Computed values

Within r²SCAN+rVV10, La$_2$PuTh$_2$ (space group I4/mmm, tetragonal) is found to have a net magnetic moment μ of 1.34 μB/atom.

Within r²SCAN+rVV10, Mg$_2$O$_3$Sr (space group Immm, orthorhombic) is found to have a cell volume per atom of 12.1 A^3/atom.

O$_7$Ru$_2$Ti (space group Pnma, orthorhombic) was studied in r²SCAN+rVV10, where its net magnetic moment μ equals 0.00 μB/atom.

Within r²SCAN, B$_6$Co$_6$CrMn$_4$V (space group Pmm2, orthorhombic) is found to have a cell volume per atom of 9.3 A^3/atom.